{"formula": "Ge2SiV6", "sg": "P-62m, no. 189", "xc": "r²SCAN", "rigidity modulus [GPa]": 75, "E-modulus [GPa]": 186}
{"formula": "NbIrSi", "sg": "Pnma", "xc": "PBE", "rigidity modulus [GPa]": 122.2, "E-modulus [GPa]": 314}
{"formula": "nickel metasilicate (NiSiO3)", "sg": "R-3, no. 148", "xc": "r²SCAN", "rigidity modulus [GPa]": 130.3, "E-modulus [GPa]": 332}
{"formula": "BPt3Th", "sg": "P4mm, no. 99", "xc": "r²SCAN", "rigidity modulus [GPa]": 70, "E-modulus [GPa]": 188}